1. ordered Si₀.₅Ge₀.₅ [R-3m], -1% uniaxial strain along [11-20]: PET-OMat-S (machine-learned potential) volume 21.8 Å³ per atom